Simulation summary

Within r2SCAN+rVV10, the (10-10) face of CaPo [P6_3/mmc] is found to have a surface energy of 0.56 J/m².
The (2-1-13) face of SrHg3Ti4O12 [R-3] was studied in r2SCAN (remark: may be polar), where its surface energy equals 1.21 J/m².